| Crystal | Symmetry | System | Method | Remark | Result |
|---|---|---|---|---|---|
| indium zinc oxide (amorphous, 5 In per 1 Zn) | - | Zn atom (bonded to 3 O; to 4 O without the defect; 2.40 Å from the defect) at interstitial H (charge -1; as a hydroxyl; nearest metals Zn at 2.4 Å, In at 2.6 Å, In at 2.6 Å, In at 2.7 Å and In at 2.9 Å) | LAK on r2SCAN geometries | such values missed their lab check; a learned potential made the glass; metals trap two of the electrons, and in HSE06 such forms are almost never as stable as charge +1; includes a lasting rearrangement of the glass | ⁶⁷Zn C_Q -7.9 MHz |
| Ta₅N₆ | P6₃/mcm | O bound to the Ta vacancy, minimum-energy V_Ta site, local environment of O: 2 Ta, 4 N | RPBE on rescaled r2SCAN geometries | not checked against measurements; the real crystal is probably full of vacancies, unlike this ideal one; includes the vacancy's move to another kind of site; a site further from the vacancy may bind it more | binding energy Eb between the vacancy and the O interstitial (zero-point vibrations omitted, positive if binding is favourable) -0.06 eV; trapping energy of interstitial oxygen at the vacancy (positive if trapping is favourable, including r2SCAN zero-point energy) -0.06 eV |
| elementary step SiH₃Cl* → SiH₃* + Cl* on the Si-terminated (10-12) surface of TaSi₂ at a preadsorbed Si coverage of 11.8 nm⁻² | - | surface cell area 1.53 nm² | optB88-vdW//rev-vdW-DF2 | the same calculation in rev-vdW-DF2 missed its lab check on clean surfaces' barriers | ETS − EIS, with the adsorbed reactant as initial state 0.49 eV; reverse reaction barrier with respect to separately adsorbed products 1.55 eV; energy of the activated complex relative to the reactant in the gas phase 0.00 eV |
| α-cristobalite SiO2(101) with 4.9 single silanols per nm² | - | O atom (in C8H24N4O3Ta; bonded to C, O and Ta) of the adsorbed product of the step O-Ta(NMe2)4* + O3 → O-Ta(NMe2)3(NMeCH2-OOOH)* (earlier: Ta(NMe2)5 binds at O-H and loses NMe2 as HNMe2), coverage 0.61 per nm² | HSE06 ΔSCF on r2SCAN+rVV10 geometries | not checked against measurements; the product may have lower forms; less sure, as electrons probably drifted into a level that the hole pulls down | O 1s core-level shift (CLS) from O bonded to O in the free O₃ molecule -2.72 eV |
| oxygen interstitial near the heterointerface of an amorphous Al₂O₃ film on amorphous In₃GaZn₂O₈ | - | 2.7 Å into the amorphous In3GaZn2O8 from interface 1, bonded to 1 In + 1 O + 1 Zn at charge +1, bonded to 2 Ga + 1 In at charge -2 | HSE06 | one site in one model | net spin magnetic moment in charge state -2 0.00 μB; d_min of the O atom (bond to Ga, q = -2) 1.888 Å; Q(O) from IAO analysis, charge state -2 -0.81 e |
| oxygen vacancy near the a-HfO₂/a-In₂O₃ interface | - | interface 1, depth 5.4 Å into a-HfO₂, 2 hafnium neighbors | HSE06 | one site in one model | net spin magnetic moment in charge state +1 1 μB; d(Hf–Hf), shortest across the vacancy in the +1 charge state 3.67 Å; highest Hirshfeld atomic spin density, on Hf, q = +1 0.53 μB |
| Ru at the Σ3 (112)[1-10] symmetric tilt grain boundary in fcc Rh | - | substituting for Rh, 1.41 solute atoms per nm² | r2SCAN + Landauer transport | this method missed its lab check on pure metals' clean boundaries; the solute hardly binds there; the solute's site lies off the boundary plane; may not be converged | solute-induced increase in specific grain boundary resistance 0.013 fΩ m²; area-normalized resistance 0.380 fΩ m²; mean probability of electron backscattering at the interface 46.8 %; areal Landauer conductance 1.231 ×10¹⁵ S/m² |
| gaseous TaCl4(dmp) | - | name: tetrachloro(3-dimethylaminopropyl)tantalum | binary-encounter-Bethe (BEB) theory on G0W0 levels//ωB97X-D3(BJ) | not checked against measurements | total electron ionization cross section at 70 eV 35.4 Å²; total electron ionization cross section at 100 eV 34.1 Å²; total electron ionization cross section at 200 eV 26.5 Å²; total electron ionization cross section at 500 eV 15.3 Å²; total electron ionization cross section at 1000 eV 9.23 Å² |